Computed values

We ran DFT (r2SCAN) on a boron substitutional on oxygen in cubic La₂O₃ in Ia-3 and found that its shortest B–La separation, defect charge -2 is 2.43 Å, its B off-site displacement, q = -2 is 0.44 Å, its shortest B–La separation, defect charge -3 is 2.45 Å and its B off-site displacement, q = -3 is 0.39 Å.